baddeleyite (ZrO2), defect pair of a Mg substitutional on Zr and a Ta substitutional on Zr, charge 0, spin 1/2, about C1 symmetry, nucleus: Zr with 7 O at 2.06 to 2.26 Å, 2.26 Å from the atom with the most spin
functional: DD-PBE0 on HSE06 geometries
remark: this charge is never the stable one; the isotropic part is numerically unsure by about 3 MHz; the isotropic part lacks core polarization
isotropic ⁹¹Zr hyperfine coupling a: 9.55 MHz

MgZnO2 (space group Pmc2_1), Co substitutional on Mg, an ordered alloy
functional: r²SCAN with HSE06 band edges
remark: a further charge may be stable; this method missed its lab check
highest stable charge: 2 e
lowest stable charge: 0.00 e

Ta-doped HfS2 (P3̅m1), 11.1% Ta_Hf, 1.7×10²¹ cm⁻³, bulk layered crystal, periodic array of neutral dopants, at the undoped r2SCAN+rVV10 lattice, no spin-orbit coupling
functional: r²SCAN on r²SCAN+rVV10 geometries
remark: the same calculation in HSE06 missed its lab check
computed change in the band gap (undoped host with as many electrons in jellium): 0.029 eV
optical effective mass (undoped host with as many electrons in jellium): 0.720 m_e
unscreened plasma energy (undoped host with as many electrons in jellium): 1.78 eV

one Ar atom on free-standing monolayer 1H-WSe2 with one Se vacancy in the upper face
functional: RPBE-D3(0) on r²SCAN+rVV10 geometries
remark: r2SCAN+rVV10 missed its lab check on the few such cases measured; bonds of the sheet break open; new bonds form within the sheet; an electronic state is unsure; partly strain, at r2SCAN+rVV10's lattice constant
barrier from its well within the opening to the highest point of its way through: 6.39 eV